First-principles data

Task: estimate the RPBE on rescaled r2SCAN geometries result for (11-20) cleavage of Ti (space group No. 194) (cut across the 1.47 Å interlayer gap) (remark: not checked against measurements; in r2SCAN the structure is unstable, or nearly so, even before it's strained).
Answer: maximum traction under rigid separation (estimated at the r2SCAN peak-traction opening) 18.4 GPa

Task: estimate the PBEsol on rescaled r2SCAN geometries result for cleavage on the (100) plane of ZnTe (space group F-43m) (cut between atomic planes 1.53 Å apart, with Zn outermost on one side and Te on the other) (remark: not checked against measurements).
Answer: maximum traction under rigid separation (estimated at the r2SCAN peak-traction opening) 15.7 GPa